Simulation summary

According to DD-RSH-CAM, Y incorporated on the Zn sublattice (YZn) in B4 zinc oxide (remark: a further charge may be stable; this method missed its lab check) has a highest stable charge q of 1 e and a lowest value of q among the stable charge states of 0.00 e. At the hybrid DFT (HSE06) level, Mn on Zr's site in ZrO2 [P42/nmc] (remark: a charge may not be stable; a further charge may be stable; this method missed its lab check) shows a highest stable charge q of 3 e and a lowest value of q among the stable charge states of -2 e. At the hybrid DFT (HSE06) level, Ge incorporated on the Ga sublattice (GeGa) in monoclinic gallium(III) oxide (4i Wyckoff site, 4 O neighbours, mean distance 1.85 Å) (remark: this method missed its lab check) shows a highest stable charge q of 1 e and a lowest value of q among the stable charge states of 0.00 e. At the DD-RSH-CAM level, Mg incorporated on the In sublattice (MgIn) in zinc-blende indium antimonide (remark: this method missed its lab check) shows a highest stable charge q of 0.00 e and a lowest value of q among the stable charge states of -1 e. At the r²SCAN with HSE06 band edges level, Ge incorporated on the Ga sublattice (GeGa) in indium gallium zinc oxide (ZnInGaO4) [R3m] (remark: a further charge may be stable; this method missed its lab check) shows a highest stable charge q of 1 e and a lowest value of q among the stable charge states of 0.00 e. According to hybrid DFT (HSE06), Sn incorporated on the Ga sublattice (SnGa) in cubic gallium arsenide (remark: this method missed its lab check) has a highest stable charge q of 1 e and a lowest value of q among the stable charge states of 0.00 e. According to hybrid DFT (HSE06), C incorporated on the N sublattice (CN) in orthorhombic tantalum(V) nitride (Wyckoff position 4c, coordinated by 4 Ta at an average distance of 2.14 Å) (remark: a lower state may be missing; a further charge may be stable; not checked against measurements) has a highest stable charge q of 5 e and a lowest value of q among the stable charge states of -1 e. According to hybrid DFT (HSE06), Nb incorporated on the Ti sublattice (NbTi) in tetragonal BTO (remark: the perfect host is probably unstable at 0 K; a further charge may be stable; this method missed its lab check) has a highest stable charge q of 1 e and a lowest value of q among the stable charge states of 0.00 e. At the DD-RSH-CAM level, Y incorporated on the Hf sublattice (YHf) in CdI2-type hafnium disulfide (remark: this method missed its lab check) shows a highest stable charge q of 0.00 e and a lowest value of q among the stable charge states of -1 e. At the r²SCAN with HSE06 band edges level, Be incorporated on the In sublattice (BeIn) in Al7 In1 N8 [Cm] (ordered phase of the alloy) (remark: a further charge may be stable; this method missed its lab check) shows a highest stable charge q of 0.00 e and a lowest value of q among the stable charge states of -1 e. According to r²SCAN with HSE06 band edges, Rh incorporated on the Ga sublattice (RhGa) in CuAu-I GaAlAs2 (ordered phase of the alloy) (remark: a charge may not be stable) has a highest stable charge q of 2 e and a lowest value of q among the stable charge states of -2 e. According to hybrid DFT (HSE06), O on Se's site in cristobalite-like GeSe2 [I-42d] (remark: a charge may not be stable; a further charge may be stable) has a highest stable charge q of 0.00 e.